Computed values

a Pca2_1 ZrO2 (111) slab in vacuum (2 cation layers) (polar axis c, with 1 × (F⁻ added on the positive face and O replaced by F on the negative face) per 46 Å² cell) was studied in r²SCAN+rVV10 (remark: not checked against measurements), where its average bond length of 4-fold coordinated O at the positive polar surface equals 2.19 angstrom and its average Bader charge on O atoms bonded to 4 cations at the positively polarized surface equals -1.35 e.